4H-SiC in P63mc, As on Si's site next to Cl on C's site, on the hexagonal site of C and the hexagonal site of Si, net spin 0 μB at charge +2 and 1 μB at charge +1, in a metastable form at charge +2
functional: r2SCAN
remark: depends on the cell's size
mass-weighted displacement ΔQ between the charge states (+2/+1): 1.38 amu^½ Å
largest displacement of an atom between the charge states (+2/+1): 0.24 Å

w-aluminium nitride, Cl_N defect, net magnetization 0 μB (q = +2), 1 μB (q = +1)
functional: HSE06
mass-weighted displacement ΔQ between the charge states (+2/+1): 1.88 amu^½ Å
largest displacement of an atom between the charge states (+2/+1): 0.24 Å